Simulation summary

## SiO2/4H-SiC(1-100) interface, O atom (bonded to 2 Si at 1.65 Å with an angle of 116°; 3.9 Å from the defect's centre; 4.2 Å into the amorphous SiO2 from the interface) at a Si dangling bond (backed by three C) with added F (charge 0; 0.5 Å into the amorphous SiO2 from the interface) in a stack
PBEsol ΔSCF on HSE06 geometries results
remark: atoms' shifts narrowly missed their lab check; one small model of the interface
O 1s CLS vs. the same atom with the defect absent: -0.08 eV
O 1s initial-state shift referenced to the same atom without the defect: -0.10 eV
final-state term of ΔEB(O 1s) relative to the same atom in the defect-free model: 0.02 eV

## thermal ALD of Mo on Mo(321) from Mo(CH2CHCH2)Cp(CO)2, then O2, doses: 10 Pa for 2 s then 100 Pa for 10 s, with 5 s purges
a mean-field microkinetic model on optB88-vdW//rev-vdW-DF2 (worse than guessing on published processes) results
remark: this model missed its lab check; every site acts as a step edge in the model; the precursor already loosens a ligand as it lands; the model has no sink for the precursor's carbon, so any that stays limits growth; saturation is unsure, as dense layers rebuild the surface; self-limited growth, with solid MoO2 favoured
net Mo deposition per ALD cycle at 200 °C: 3.6 atoms/nm²

## dissociation of adsorbed Ta(HCl)(NH)Cl4 to adsorbed Ta(NH)Cl4 and HCl on N-terminated ε-TaN(10-11)
optB88-vdW//rev-vdW-DF2 results
remark: the same calculation in rev-vdW-DF2 missed its lab check; a lower path, on which other bonds change too, may exist; a reactant or product has no intact minimum; further bonds break past the saddle
forward activation barrier from the adsorbed reactant: 0.66 eV

## Sr2Rh5B4 [Fmmm], crystal structure from r²SCAN, cell edges a, b, c in order of increasing length
r²SCAN results
areal ballistic conductance for transport normal to the (111) plane: 0.400 ×10¹⁵ S/m²

## Al-doped polar orthorhombic ZrO2 (Pca2₁) with Al on 6.25% of cation sites and charge-compensating vacancies on 1.56% of O sites, fully relaxed, single Zr30Al2O63 SQS
LDA results
mean static k value at fixed strain: 31.0
static k value along the long a-axis at fixed strain: 21.4
static dielectric tensor component ε22 at constant strain: 27.8
εc at fixed strain (static, polar axis): 43.7

## gas-phase reaction CrO2F2 → CrO2F + F
a collision-limit estimate on ωB97M-V//PBE0-D3(BJ) results
remark: not checked against measurements
log10 of the upper limit to the high-pressure-limit rate constant (s⁻¹) at 200 °C: -25.4
log10 of the upper limit to the high-pressure-limit rate constant (s⁻¹) at 300 °C: -17.8
log10 of the upper limit to the high-pressure-limit rate constant (s⁻¹) at 400 °C: -12.5

## alpha-Al2O3 [R-3c], W on Al's site, charge +3
r²SCAN results
separation between the tungsten atom and each of its 3 nearest oxygen atoms: 1.84 Å
W–O bond-stretching force constant (3 nearest O neighbours): 22.2 eV/Å²
4th to 6th shortest W–O interatomic distance: 1.97 Å
k_stretch(W–O) for the 4th–6th nearest O: 9.9 eV/Å²

## cleavage of the Si–N bond of SiF2-NH in cyclic SiF2NH(SiH2NH)2, a cluster model for silicon nitride, by aqueous OH⁻, 3 added explicit waters, c(etchant) = 1 mol/L, along the associative path
ωB97M-V/SMD//B3LYP-D4 results
remark: this method missed its lab check
reactant-complex free energy at 25 °C, referenced to the free reactants: 27.1 kJ mol⁻¹
free energy of the Si–O bond-forming transition state TS1 relative to the isolated reactants at 25 °C: 53.5 kJ mol⁻¹
relative free energy ΔG of the adduct IM1 at 25 °C (separated reactants taken as zero): -29.5 kJ mol⁻¹
Gibbs free energy change from the isolated reactants to the second transition state (hydrogen transfer) at 25 °C: 13.5 kJ mol⁻¹
free energy of intermediate 2 (an adduct) with respect to the isolated reactants at 25 °C: 7.0 kJ mol⁻¹
Gibbs free energy change from the separated reactants to the product complex at 25 °C: -81.1 kJ mol⁻¹

## single Co adatom on a clean TiN(111) slab terminated by Ti
rev-vdW-DF2 results
remark: functionals disagree on its spin
shortest distance to an Ti atom at the transition state of the lowest-barrier hop: 2.26 Å
vertical distance above the clean surface's outermost atom at the saddle of the minimum-barrier hop: 1.72 Å
Bader partial charge at the lowest-barrier hop's transition state: -0.86 e
magnitude of the adatom's Hirshfeld spin moment at the transition state of the lowest-barrier hop: 0.88 μB

## reaction Rh(Me-amd)* → Rh(CH3NC(CH3)NCH2)* + H* on Rh(111), Me-amd: N,N'-dimethylacetamidinate
rev-vdW-DF2 results
remark: this method missed its lab check
forward activation barrier from the adsorbed reactant: 0.51 eV

## hydroxylated monoclinic HfO2(-111), with 2.3 terminal OH and 2.3 bridging OH per nm², O atom (in C3H9HfO3; bonded to C and Hf, and to Hf of the surface; one of 2 alike) of the adsorbed product of the step O-H* + Hf(OMe)4 → O-Hf(OMe)3* + MeOH, coverage 0.76 per nm²
HSE06 ΔSCF on r2SCAN+rVV10 geometries results
remark: not checked against measurements; the product may have lower forms
O 1s CLS vs. the central O of C–O–Hf in gaseous Hf(OMe)4: 0.07 eV

## amorphous phase of In-Ga-Zn-O with 1:1:4 cation stoichiometry, interstitial H (charge 0; as H on metal; nearest metals Zn at 1.7 Å, Zn at 1.8 Å, Ga at 3.1 Å, Ga at 3.2 Å and Zn at 3.7 Å)
LAK on r2SCAN geometries results
remark: not checked against measurements; a learned potential made the glass; the structure isn't a minimum in HSE06; this form is never the stable one in HSE06
RMS field spread σB of the whole In, Ga and H EPR hyperfine pattern about its center of gravity: 11.4 mT
RMS field spread σB of the whole In, Ga and H EPR hyperfine pattern about its center of gravity (largest single-nucleus contribution excluded): 3.1 mT
PR_spin (fraction of cell, ≈160 atoms): 0.049

## gaseous MgCp(OEt)
PBE0-D3(BJ) results
shortest Mg-C bond in the coordination sphere of the central atom: 2.301 Å
longest Mg–C coordination distance at the Mg center: 2.305 Å
Mg-O bond length (central atom to ligand): 1.768 Å
partial charge on the central Mg from IAO population analysis: 1.76 e
QTAIM charge on the central Mg: 1.73 e

## initially clean monoclinic ZrO2(-111) with 10.5 HCl per nm² adsorbed, removal of one surface atom as H2O(g), 1.33 nm² supercell
rev-vdW-DF2//r2SCAN+rVV10 results
remark: not checked against measurements; a rebuilt layer, which a real surface needn't reach; an upper bound
lowest-energy removal cost among the sites examined, any ligands taken off the surface: 0.87 eV

## diamond cubic Si [Fd-3m], As on Si's site next to interstitial C, charge 0, spin 1/2, about Cs symmetry
r2SCAN on HSE06 geometries results
remark: sensitive to the k-mesh
total spin population on the As atoms: -0.01 electrons
total spin population on the C atoms: 0.61 electrons
total spin population on the Si atoms: 0.40 electrons

## Be–C pair (neutral atoms, isolated), zero of energy at infinitely separated atoms, lowest electronic state obtained
scalar-relativistic CCSD(T) results
remark: not checked against measurements
interatomic potential energy U(r) at r = 1.2 Å: 1.773 eV
interatomic potential energy U(r) at r = 1.3 Å: -0.049 eV
interatomic potential energy U(r) at r = 1.4 Å: -1.100 eV

## the gas-phase dissociation PtS⁺ → Pt⁺ + S
ωB97M-V//ωB97X-D3(BJ) results
remark: not checked against measurements; unsure, as CCSD(T) disagrees; includes a large, rough spin-orbit shift
ΔE_diss(0 K): 3.33 eV

## clean (0001) surface of Co, reaction MoCl4* → MoCl3* + Cl* (further dissociation; following MoCl5 → MoCl4* + Cl*; the grafted Mo is bonded to seven Co of the surface), 0.84 nm² supercell
rev-vdW-DF2//r2SCAN+rVV10 results
remark: not checked against measurements; its electronic state is in doubt
activation energy: 0.22 eV
reverse activation barrier Ea(rev): -0.03 eV
overall activation energy, largest rise from any state to a later one: 0.25 eV

## amorphous In-Ga-Zn oxide (In:Ga:Zn = 10:1:1), O atom (bonded to 4 In; 3.31 Å from the defect) at interstitial H (charge -1; as a hydroxyl; nearest metals In at 2.6 Å, In at 2.6 Å, In at 2.6 Å, In at 2.7 Å and In at 3.4 Å)
r²SCAN results
remark: such values missed their lab check; a learned potential made the glass; it may ionize in a larger cell; metals trap two of the electrons, and in HSE06 such forms are almost never as stable as charge +1
oxygen-17 quadrupolar coupling C_Q: 2.43 MHz
asymmetry parameter η of the electric field gradient tensor: 0.54

## Mn–As pair (neutral atoms, isolated), zero of energy at infinitely separated atoms, lowest electronic state obtained
scalar-relativistic r2SCAN results
remark: not checked against measurements
interatomic potential energy U(r) at r = 0.6 Å: 729.9 eV
interatomic potential energy U(r) at r = 0.7 Å: 439.8 eV
interatomic potential energy U(r) at r = 0.8 Å: 270.6 eV
interatomic potential energy U(r) at r = 0.9 Å: 166.9 eV
interatomic potential energy U(r) at r = 1 Å: 103.6 eV
interatomic potential energy U(r) at r = 1.1 Å: 64.90 eV

## reaction Ni(cyclo[CCHCHCHCH])(NO)* → Ni(NO)* + cyclo[CCHCHCHCH]* on Ni-terminated δ-Ni2Si(100) (axes b < a < c)
rev-vdW-DF2 results
remark: this method puts whole depositions too far uphill
ΔE_rxn (species adsorbed separately): 0.06 eV

## the gas-phase dissociative electron attachment e⁻ + OsO4 → OsO3 + O⁻
CCSD(T)//ωB97X-D3(BJ) results
remark: not checked against measurements; some of this molecule's thresholds have a large triples correction
thermochemical threshold Eth(0 K): 3.04 eV

## bare MgO(100) surface, F atom (bonded to Mg of the surface) of reacted CF2 (split into CO (with O from the slab, on Mg) and 2 × F (on Mg)), adsorbate coverage of 0.71 per nm²
r2SCAN ΔSCF on r2SCAN+rVV10 geometries results
remark: not checked against measurements; other products may be lower
ΔBE(F 1s) vs. F bonded to C in CF2(g): -8.60 eV
initial-state contribution to the fluorine 1s chemical shift from fluorine bonded to carbon in CF2 vapour: -6.68 eV
core-hole screening part of the F 1s CLS relative to F bonded to C in an isolated CF2 molecule: -1.92 eV

## gaseous butylphosphonic acid (BuPO3H2), C atom (bonded to 2 H and 2 C; C-C 1.52 to 1.53 Å), isolated gas-phase molecule
PBEsol ΔSCF on r2SCAN+rVV10 geometries results
C 1s photoelectron peak position on a vacuum-referenced binding-energy scale calibrated with one experimental line: 290.82 eV
C 1s chemical shift referenced to the carbon atom bonded to 4 H in the free CH4 molecule: -0.02 eV